At the DD-PBE0 on HSE06 geometries level, Sn on Si's site next to interstitial Cu in diamond cubic Si in Fd-3m (charge 0, spin 1/2, about C2v symmetry, nucleus: Cu with 9 Si at 2.44 to 2.79 Å and 1 Sn at 2.77 Å, part of the defect and with the most spin) (remark: transition-metal guests' couplings missed their lab check; probably depends on the cell's size) shows a ⁶³Cu isotropic hyperfine constant of 1354 MHz and an anisotropic part (A∥ − A_iso)/2 of the ⁶³Cu hyperfine interaction of 0.14 MHz.